Computed values

Q: What does r2SCAN+rVV10 give for ScPSe2S2 in P-1?
A: The elastic constant (C11) is 81.1 GPa, the elastic constant (C12) is 7.5 GPa, the elastic constant (C13) is 11.7 GPa, the elastic constant (C22) is 64.0 GPa, the elastic constant (C23) is 5.4 GPa and the elastic constant (C33) is 23.3 GPa.

Task: estimate the r2SCAN+rVV10 result for BiO(NO3) in Pcca, No. 54.
Answer: elastic constant (C11) 147 GPa, elastic constant (C12) 43.1 GPa, elastic constant (C13) 47.4 GPa, elastic constant (C22) 71.1 GPa, elastic constant (C23) 42.8 GPa and elastic constant (C33) 143 GPa

Task: estimate the r2SCAN+U result for FeP2TeO8 in P-1, No. 2.
Answer: elastic constant (C44) 15.2 GPa, elastic constant (C55) 21.1 GPa, elastic constant (C66) 12.7 GPa, elastic constant (C14) -2.8 GPa, elastic constant (C15) 6.3 GPa and elastic constant (C16) 6.6 GPa

Q: What does r2SCAN meta-GGA give for CaLa2Zn4Si4 in Immm, No. 71?
A: The elastic constant (C11) is 165 GPa, the elastic constant (C12) is 42.1 GPa, the elastic constant (C13) is 47.4 GPa, the elastic constant (C22) is 114 GPa, the elastic constant (C23) is 55.0 GPa and the elastic constant (C33) is 165 GPa.

Q: What does r2SCAN+U give for Mn4CrO8 in C2/m, No. 12?
A: The elastic constant (C46) is -3.1 GPa.

Q: What does r2SCAN+rVV10 give for C7H3OClF2 in P-1, No. 2?
A: The elastic constant (C44) is 3.6 GPa, the elastic constant (C55) is 9.7 GPa, the elastic constant (C66) is 3.1 GPa, the elastic constant (C14) is -0.7 GPa, the elastic constant (C15) is -1.8 GPa and the elastic constant (C16) is -0.7 GPa.

Task: estimate the r2SCAN meta-GGA result for VPd5As in P4/mmm, No. 123.
Answer: elastic constant (C11) 232 GPa, elastic constant (C12) 145 GPa, elastic constant (C13) 130 GPa, elastic constant (C33) 236 GPa, elastic constant (C44) 69.3 GPa and elastic constant (C66) 82.9 GPa

Q: What does r2SCAN meta-GGA give for SrPdO3 in Cmcm?
A: The elastic constant (C11) is 312 GPa, the elastic constant (C12) is 90.2 GPa, the elastic constant (C13) is 67.6 GPa, the elastic constant (C22) is 201 GPa, the elastic constant (C23) is 128 GPa and the elastic constant (C33) is 297 GPa.

Q: What does r2SCAN+U give for Co3FeO8 in Cc?
A: The elastic constant (C46) is 1.8 GPa.

Q: What does r2SCAN meta-GGA give for Co2Ni13 in P-1, No. 2?
A: The elastic constant (C24) is -5.2 GPa, the elastic constant (C25) is -1.6 GPa, the elastic constant (C26) is 1.6 GPa, the elastic constant (C34) is 1.7 GPa, the elastic constant (C35) is 0.5 GPa and the elastic constant (C36) is 42.0 GPa.

Task: estimate the r2SCAN meta-GGA result for Ca2La7 in P-31m, No. 162.
Answer: elastic constant (C11) 47.1 GPa, elastic constant (C12) 14.2 GPa, elastic constant (C13) 5.5 GPa, elastic constant (C33) 51.4 GPa, elastic constant (C44) 10.6 GPa and elastic constant (C15) 6.0 GPa

Q: What does r2SCAN meta-GGA give for Ti2CrIn in P4/mmm, No. 123?
A: The elastic constant (C11) is 218 GPa, the elastic constant (C12) is 63.8 GPa, the elastic constant (C13) is 92.3 GPa, the elastic constant (C33) is 168 GPa, the elastic constant (C44) is 71.7 GPa and the elastic constant (C66) is 81.0 GPa.

Task: estimate the r2SCAN+U result for MnInF5 in C2/c, No. 15 (remark: elastically unstable).
Answer: elastic constant (C11) 133 GPa, elastic constant (C12) 13.0 GPa, elastic constant (C13) 52.4 GPa, elastic constant (C22) 126 GPa, elastic constant (C23) 45.9 GPa and elastic constant (C33) 105 GPa

Task: estimate the r2SCAN meta-GGA result for Ca2PdAu3 in Pmm2, No. 25.
Answer: elastic constant (C11) 55.9 GPa, elastic constant (C12) 43.3 GPa, elastic constant (C13) 39.8 GPa, elastic constant (C22) 129 GPa, elastic constant (C23) 115 GPa and elastic constant (C33) 131 GPa

Q: What does r2SCAN meta-GGA give for La3Mg7Al4 in C2/m?
A: The elastic constant (C44) is 49.0 GPa, the elastic constant (C55) is 19.4 GPa, the elastic constant (C66) is 41.9 GPa, the elastic constant (C15) is -3.4 GPa, the elastic constant (C25) is -6.3 GPa and the elastic constant (C35) is 15.2 GPa.

Q: What does r2SCAN+U give for Ca2CrTa2O8 in P-1?
A: The elastic constant (C44) is 27.4 GPa, the elastic constant (C55) is 51.8 GPa, the elastic constant (C66) is 69.1 GPa, the elastic constant (C14) is -2.5 GPa, the elastic constant (C15) is 37.4 GPa and the elastic constant (C16) is 17.8 GPa.